formula	symmetry	method	result
Ba₂Mn(AsO₄)₂(001)	P2₁/c	r²SCAN+U	E_vac − E_VBM 4.85 eV
alpha-As₄S₄	-	r²SCAN+rVV10	shear modulus μ 8 GPa; E-modulus 20 GPa